DFT results

HSE03 run on SnSe2 (tin(IV) selenide), Bi-for-Sn substitution (Bi_Sn) in a sheet, 8.33% Bi-doped finished: E_vac − E_VBM = 6.33 eV
HSE06@PBE run on rock-salt NaCl [Fm-3m], (001) facet, 8.4 Å thick layer finished: E_vac − E_VBM = 7.72 eV; vs measured: NaCl (Fm-3m): ionisation energy 9 eV
PBEsol run on rhombohedral HgZnSSe [R3m], (11-20) facet, 8.1 Å thick layer finished: E_vac − E_VBM = 5.72 eV
HSE06@PBE run on hexagonal InTe (indium(II) telluride) [P63/mmc], two-dimensional (2D) nanosheet, 1-layer slab finished: E_vac − E_VBM = 5.80 eV
RPBE+D3 run on α-quartz silicon dioxide, (0001) facet, 5.5 Å thick layer finished: E_vac − E_VBM = 8.12 eV; vs measured: SiO2 (amorphous): ionisation energy 9.4 eV
LDA run on monoclinic GeSiN2O [Cc], (010) facet, 11.3 Å thick layer finished: E_vac − E_VBM = 6.72 eV
HSE06@PBE run on β-indium(II) selenide, two-dimensional (2D) nanosheet, 2 layers thick finished: E_vac − E_VBM = 6.03 eV
r2SCAN run on InGaAlP3 [Cm], (010) surface, 5.9 Å film finished: E_vac − E_VBM = 5.70 eV
PBEsol run on Hf2ZrSe2S4, two-dimensional (2D) nanosheet finished: E_vac − E_VBM = 5.87 eV
PBEsol run on ordered SnS1.25Se0.75, two-dimensional (2D) nanosheet (remark: doubtful) finished: E_vac − E_VBM = 6.11 eV
PBE+D3 run on tetragonal magnesium mercury telluride (MgHg2Te3) [I-4m2], (100) facet, 4.6 Å thick layer finished: E_vac − E_VBM = 5.33 eV
PBE run on α-magnesium dihydride [P42/mnm], (100) facet, 6.8 Å thick layer finished: E_vac − E_VBM = 5.96 eV